gas-phase reaction WBr5 → WBr4 + Br by r2SCAN-D4//PBE0-D3(BJ) (remark: spin-orbit coupling is treated only roughly) → bond dissociation enthalpy (BDE) at 298 K 207.2 kJ mol⁻¹